Calculated properties

r²SCAN+rVV10 gives a 2D slab of VPBr (P6<sub>3</sub>mc, no. 186) (4 layers) a net magnetic moment of 0.23 μB/atom.
WC predicts that a (110) film of CoPt (about 11 Å thick) has a net magnetic moment of 1.15 μB/atom.